Computed values

1. tetragonal rutile SnO2, complex formed by an Al dopant on a Sn site and a Zn dopant on a Sn site (AlSn–ZnSn), charge -2, spin 1/2, about Cs symmetry, nucleus: Sn with 6 O at 2.02 to 2.09 Å, 4.8 Å from the atom with the most spin: r2SCAN on HSE06 geometries (remark: the isotropic part lacks core polarization) isotropic ¹¹⁹Sn hyperfine coupling a 22.7 MHz, axial ¹¹⁹Sn hyperfine coupling b (A∥ = a + 2b) 0.48 MHz
2. wurtzite GaN (P63mc), Ca on Ga's site next to Sn on Ga's site, charge +1, spin 1/2, about C1 symmetry, nucleus: Sn with 4 N at 2.00 to 2.05 Å, part of the defect, 4.9 Å from the atom with the most spin: HSE06 (remark: rough, as it's sensitive to the k-mesh; the isotropic part lacks core polarization) isotropic ¹¹⁹Sn hyperfine coupling a 0.95 MHz, axial ¹¹⁹Sn hyperfine coupling b (A∥ = a + 2b) -0.21 MHz